Simulation summary

A (11-20) film of AlInP2 (~8 Å slab cut parallel to {110} of the cubic parent structure, with Sb occupying the outermost P sites) was studied in r2SCAN, where its electron affinity χ equals 3.78 eV.